First-principles data

a fit to the RPA's screening (on r2SCAN's bands) predicts that Sb2AsS2 (space group C2/m, no. 12) has an inverse range of the screening of 1.23 Å⁻¹. r²SCAN gives Pt5Cu2Sn (space group Pbam) a net magnetic moment of 0.0 μB/atom. r2SCAN+rVV10 gives Tl2CdSnTe4 (thallium cadmium tin telluride) (space group I-42m, no. 121) a net magnetic moment of 0.0 μB/atom. HSE06 gives Mg2InPN4 (space group Pmn21, no. 31) a calculated band gap of 3.3 eV.